DFT results

1. VNbCSi in R3m, rhombohedral: optB88-vdW cell volume per atom 13.2 Å³ per atom